Calculated properties

IrAg7 [Fm-3m], at 9 GPa; LDA (VWN); density of states within about 0.2 eV of the Fermi level: 0.413 states/eV per atom
IrCo2RuSi4 [Pmmm], at 15 GPa; LDA (VWN); density of states within about 0.2 eV of the Fermi level: 0.427 states/eV per atom
Mo3Mn5 [P4/mmm]; PBEsol+SOC (remark: doubtful); density of states within about 0.2 eV of the Fermi level: 1.339 states/eV per atom; largest spin moment on one atom: 1.864 μB; largest orbital moment on one atom, in size: 0.007 μB
A15 V₃Ge, +3.38% shear strain between [001] and [110]; WC; density of states within about 0.2 eV of the Fermi level: 1.510 states/eV per atom